Simulation summary

Task: estimate the PBEsol ΔSCF on r2SCAN+rVV10 geometries result for a surface O atom (bonded to Si, and to Al of the adsorbate; 0.3 Å below the adsorbate-free surface's top heavy atom) beside the adsorbed product of the step O-AlMe(OiPr)* + H → O-Al(OiPr)(CH2)* + H2 (earlier: AlMe2(OiPr) monomer binds at O-H and loses Me as CH4) on α-cristobalite SiO2 (101) with silanol number α_OH = 4.9 nm⁻² (single silanols) (coverage 0.61 per nm²) (remark: its lab check passed, but had no case like this; the product may have lower forms).
Answer: oxygen 1s ionisation energy referred to the adsorbate-free surface's vacuum level after calibration against a single measured line 536.81 eV and binding energy offset of the oxygen 1s photoemission peak from the substrate's own peak -1.14 eV

Task: estimate the HSE06 ΔSCF on r2SCAN+rVV10 geometries result for a surface O atom (bonded to H and Ga, and to Ti of the adsorbate; 0.9 Å below the adsorbate-free surface's top heavy atom) beside the adsorbed product of the step O-H* + TiCl4 → O-TiCl3* + HCl on amorphous InGaZnO4 with 6.9 OH per nm² (coverage 0.86 per nm²) (remark: its lab check passed, but had no case like this; one small patch, and a learned potential made the glass; the surface is metastable, as it has a lower form; the product may have lower forms).
Answer: oxygen 1s ionisation energy referred to the adsorbate-free surface's vacuum level after calibration against a single measured line 537.08 eV and binding energy offset of the oxygen 1s photoemission peak from the substrate's own peak 2.54 eV

Task: estimate the PBEsol ΔSCF on r2SCAN+rVV10 geometries result for a surface O atom (bonded to 2 H and 2 Al; donating 2 H bonds to O; level with the adsorbate-free surface's top heavy atom) beside intact adsorbed CF3COOH on hydroxylated α-Al2O3(0001) slab carrying 15.3 bridging OH groups per square nanometer of surface (coverage 0.73 per nm²) (remark: its lab check passed, but had no case like this; partly dissociated, with a bond stretched by over 18%).
Answer: oxygen 1s ionisation energy referred to the adsorbate-free surface's vacuum level after calibration against a single measured line 536.56 eV and binding energy offset of the oxygen 1s photoemission peak from the substrate's own peak 2.22 eV

Q: What does r2SCAN ΔSCF on r2SCAN+rVV10 geometries give for HfO2(-111) (monoclinic, hydroxylated, 2.3 terminal OH + 2.3 bridging OH + 2.3 H2O per nm²) (remark: its lab check passed, but had no case like this)?
A: The binding energy E_b of the 1s level of interior oxygen approximately 5 Å deep (with respect to the vacuum level, aligned to one measured peak) is 534.74 eV.